First-principles data

* a-Al2O3/a-InGa3Zn2O8 interface with a nearby oxygen vacancy, distance to interface 1 = 5.0 Å, in a-InGa3Zn2O8, nearest neighbors 2 × Ga, 2 × Zn: r2SCAN (remark: one site in one model; includes a wider rearrangement of the stack; not converged with the cell's size; a lower structure may be missing; the same calculation in HSE06 missed its lab check) effective correlation energy U (charge +1) -0.77 eV
* amorphous indium gallium zinc oxide (In:Ga:Zn = 1:1:2 in atomic ratio) with interstitial oxygen, peroxide-type site, coordination in charge state 0: O_a (Ga 1.96 Å, Zn 2.06 Å), O_b (Ga 1.88 Å, Zn 1.93 Å): HSE06 (remark: a learned potential made the glass; not checked against measurements, and a related check on crystals missed; a single hole may be bound too weakly; one site in one model) effective correlation energy U -0.36 eV